Simulation summary

We ran r²SCAN+U on AlCrWO6 (P-31c) and found that its relative change in magnetic moment per unit volumetric strain, (dM/M)/(dV/V) is 0.24 and its B is 207 GPa.